Calculated properties

r2SCAN+rVV10 run on ordered Rb0.8Li0.2Cl (I4/m, #87) finished: net moment = 0.00 μB/atom
r2SCAN meta-GGA run on Li2TbMg4 (I4/mmm, #139) (remark: 4f moments left out) finished: net moment = 0.00 μB/atom
r2SCAN meta-GGA run on BaGa2GeTe6 (P1, #1) finished: net moment = 0.00 μB/atom
r2SCAN+rVV10 run on Na3Mn2OsH9 (R32, #155) finished: net moment = 0.00 μB/atom
r2SCAN meta-GGA run on Cs2NaTlH6 (Fm-3m, #225) finished: net moment = 0.00 μB/atom
r2SCAN+rVV10 run on GdBe13 (Fm-3c) (remark: the magnetic order is undecided) finished: net moment = 0.53 μB/atom
DFT (PBE) run on tetragonal Mn2Sb finished: net moment = 0.45 μB/atom; vs experimental value: saturation moment per atom 0.627 μB (0 K, absolute saturation)
DFT (PBE) run on CuInP2S6 (Cc) finished: net moment = 0.00 μB/atom
HSEsol run on Rb2AgI3 (Pnma, #62) finished: net moment = 0.00 μB/atom
r2SCAN+U run on Mn2VCl6 (P-31m, #162) finished: net moment = 0.78 μB/atom
r2SCAN meta-GGA run on Ce2Mg15Ni2 (Cmmm, #65) finished: net moment = 0.11 μB/atom
r2SCAN+rVV10 run on NaHfON (R3m, #160) finished: net moment = 0.00 μB/atom